{"formula": "Pt2Te3", "sg": "#12", "xc": "SCAN", "DOS near EF (about ±0.4 eV) [states/eV per atom]": 0.279}
{"formula": "Nb4C2PS", "sg": "P-6m2", "case": "neutral S vacancy, under +2.4% of biaxial strain in the (0001) plane, 32-atom cell", "xc": "GGA-PBEsol", "DOS near EF (about ±0.4 eV) [states/eV per atom]": 0.402}
{"formula": "CNTiW", "sg": "#156", "case": "Ta_W defect, 11.1% Ta substitution", "xc": "GGA-PBE", "DOS near EF (about ±0.4 eV) [states/eV per atom]": 0.322, "spin polarisation near the Fermi level [%]": 8.70, "total spin moment per cell [μ_B]": 7.701, "maximum local spin moment [μ_B]": 0.620}
{"formula": "cubic Nb3Sn", "xc": "GGA-PBEsol", "remark": "doubtful", "DOS near EF (about ±0.4 eV) [states/eV per atom]": 1.063}
{"formula": "Ca2SnGe2", "sg": "P4/mbm", "case": "neutral Sn-on-Ca antisite, 30-atom cell", "xc": "r²SCAN", "DOS near EF (about ±0.4 eV) [states/eV per atom]": 0.381}
{"formula": "β-MgPd3", "sg": "Pm-3m", "case": "neutral Pd-on-Mg antisite, 32-atom cell", "xc": "GGA-PBEsol", "remark": "doubtful", "DOS near EF (about ±0.4 eV) [states/eV per atom]": 0.858}
{"formula": "N3NbTa2", "sg": "#190", "case": "vanadium dopant on a Ta site (6-fold site), 25% V substitution", "xc": "GGA-PBE", "DOS near EF (about ±0.4 eV) [states/eV per atom]": 0.173}
{"formula": "Pt4Si4TiZr3", "sg": "#6", "case": "neutral Si_Pt defect (site 1 of 4), 24-atom simulation cell", "xc": "r²SCAN+rVV10+SOC", "DOS near EF (about ±0.4 eV) [states/eV per atom]": 0.406}
{"formula": "B3Ru2", "sg": "#194", "case": "C_B defect (3-fold site), 5.56% C substitution", "xc": "r²SCAN", "DOS near EF (about ±0.4 eV) [states/eV per atom]": 0.234}
{"formula": "ZnGePAs", "sg": "R3m", "xc": "GGA-PBEsol", "DOS near EF (about ±0.4 eV) [states/eV per atom]": 0.100}
{"formula": "Ge3Ti5", "sg": "#193", "case": "neutral O_i defect, 32-atom simulation cell", "xc": "MS2", "DOS near EF (about ±0.4 eV) [states/eV per atom]": 0.635}
{"formula": "C2HfTa", "sg": "#166", "case": "W_Ta defect, 25% W substitution", "xc": "LDA", "DOS near EF (about ±0.4 eV) [states/eV per atom]": 0.292}
{"formula": "C5Hf3Zr2", "sg": "#166", "xc": "r²SCAN", "DOS near EF (about ±0.4 eV) [states/eV per atom]": 0.133}
{"formula": "Co2Si", "sg": "Pnma", "case": "neutral Co-on-Si antisite, 24-atom cell", "xc": "GGA-PBE", "DOS near EF (about ±0.4 eV) [states/eV per atom]": 0.950, "spin polarisation near the Fermi level [%]": -21.93, "total spin moment per cell [μ_B]": 11.56, "maximum local spin moment [μ_B]": 1.823}
{"formula": "delafossite CoO2Pd", "sg": "#166", "xc": "GGA-PBEsol", "DOS near EF (about ±0.4 eV) [states/eV per atom]": 0.255}
{"formula": "HfNb2Si4Ti", "sg": "#160", "case": "neutral V_Hf defect, 32-atom simulation cell", "xc": "r²SCAN", "DOS near EF (about ±0.4 eV) [states/eV per atom]": 0.531}
{"formula": "δ-Al3Ni2", "sg": "#164", "xc": "LDA", "DOS near EF (about ±0.4 eV) [states/eV per atom]": 0.291}
{"formula": "B1 CNb", "xc": "GGA-PBE", "DOS near EF (about ±0.4 eV) [states/eV per atom]": 0.366}
{"formula": "HfZr", "sg": "#187", "case": "Ta_Hf defect, 8.33% Ta substitution", "xc": "GGA-PBE", "DOS near EF (about ±0.4 eV) [states/eV per atom]": 1.038}
{"formula": "Ge3SiSn2", "sg": "#156", "xc": "GGA-PBEsol", "DOS near EF (about ±0.4 eV) [states/eV per atom]": 0.072}
{"formula": "Ga3Nb", "sg": "#139", "xc": "GGA-PBEsol", "DOS near EF (about ±0.4 eV) [states/eV per atom]": 0.196}
{"formula": "In3NPAs", "sg": "P3m1", "case": "O substituting for N, 25% O", "xc": "r²SCAN", "DOS near EF (about ±0.4 eV) [states/eV per atom]": 0.094}
{"formula": "MoO9Re2", "sg": "#65", "case": "N_O defect (site 3 of 4), sublattice concentration 1/18", "xc": "WC", "DOS near EF (about ±0.4 eV) [states/eV per atom]": 0.248}
{"formula": "C4GeSi5", "sg": "#8", "case": "neutral Ge_C defect (site 3 of 4), 30-atom simulation cell", "xc": "rev-vdW-DF2", "remark": "doubtful", "DOS near EF (about ±0.4 eV) [states/eV per atom]": 0.096}